NiAg (Cmmm, No. 65); DFT (PBE) (remark: doubtful); D(E) averaged from about 0.2 eV below to about 0.2 eV above EF: 1.103 states/eV per atom; near-EF spin polarization: -61.70 %
Mo2Pt3Pd (Pmm2, No. 25), +2% biaxial strain parallel to (001), zero out-of-plane strain; vdW-DF2; D(E) averaged from about 0.2 eV below to about 0.2 eV above EF: 0.809 states/eV per atom; E(ε) − E(0): 19.31 meV/atom; average in-plane normal stress (+ tensile, − compressive): 8.360 GPa